DFT results

crystal; case; functional; remark; result
otherwise H-terminated Si(110); "band of the twist of SiH2 bonded to two Si (mixed with the rock of SiH3 bonded to Si; one mode per cell) at the reacting site after the step Si2H6(g) → Si2H5* + H* (at two bonded surface atoms (bare Si and bare Si)), simulation cell of 1.3 nm²"; r²SCAN+rVV10; "not checked against measurements; this method's intensities are noisy on Si and Ge, and weak ones by twofold or more; the product may have lower forms"; out-of-plane IR intensity per cell 5.1 km/mol
α-cristobalite SiO2(101) surface with 4.9 single silanol groups per nm²; band of the O-H stretch of OH bonded to Si (3 modes per cell) at the reacting site before the step O-H* + SiMe3Cl → O-SiMe2Cl* + CH4, simulation cell of 1.6 nm²; PBEsol; "not checked against measurements; rough, from few k-points"; in-plane infrared intensity Ix + Iy per cell 1200 km/mol
NH2/NH-terminated β-Si3N4(0001) (6.0 NH2 nm⁻², 6.0 NH nm⁻²); band of the bend of NH bonded to Hf and Si (one mode per cell) at the reacting site after the step N-H* + Hf(NEtMe)4 → N-Hf(NEtMe)3* + HNEtMe, simulation cell of 1.5 nm²; r²SCAN+rVV10; "not checked against measurements; the product may have lower forms"; out-of-plane IR intensity per cell 140 km/mol